Calculated properties

- Sr(SCN)2 (strontium thiocyanate) (C2/c), O(N), chemical potentials set by the host's decomposition products: r2SCAN with HSE06 band edges formation energy with Fermi level at valence band top (charge +1) -0.68 eV, formation energy with Fermi level at valence band top (charge 0) 1.76 eV, formation energy with Fermi level at valence band top (charge -1) 5.10 eV